Compound	Space group	Functional	Stiffness matrix element C11 [GPa]	Stiffness matrix element C12 [GPa]	Stiffness matrix element C13 [GPa]	Stiffness matrix element C33 [GPa]	Stiffness matrix element C44 [GPa]	Stiffness matrix element C66 [GPa]
tetragonal Cr3SnN	P-4m2, #115	r²SCAN	196	63.8	76.7	222	31.2	45.3